{"compound": "Ni2MnGa", "space_group": "I4/mmm", "system": "+3% axial strain along [100] at fixed cross-section", "method": "GGA-PBEsol", "DOS near EF (about ±0.2 eV) [states/eV per atom]": 0.488, "average Fermi velocity [10⁵ m/s]": 4.339, "spin polarisation near the Fermi level [%]": -0.15, "highest spin magnetic moment among all atomic sites [μB]": 3.180, "ΔE vs. the undeformed cell [meV/atom]": 8.055, "applied uniaxial stress (σ > 0 for tension) [GPa]": 7.054, "experimental value": "unstrained Ni2MnGa (tetragonal martensite): ordered moment = 2.83 μB (for Mn, extrapolated to 0 K by fit, polarised neutron scattering)"}
{"compound": "Sn2P", "space_group": "I41/amd", "system": "+1.5% biaxial strain in the (001) plane", "method": "GGA-PBE", "DOS near EF (about ±0.2 eV) [states/eV per atom]": 0.410, "ΔE vs. the undeformed cell [meV/atom]": 3.834, "average in-plane stress (tensile positive) [GPa]": 1.593}
{"compound": "LuRu3Si2", "space_group": "P6/mmm", "method": "rVV10", "remark": "doubtful", "DOS near EF (about ±0.2 eV) [states/eV per atom]": 0.791}
{"compound": "PbTaCSn", "space_group": "R3m", "method": "LDA", "DOS near EF (about ±0.2 eV) [states/eV per atom]": 0.503, "average Fermi velocity [10⁵ m/s]": 6.341}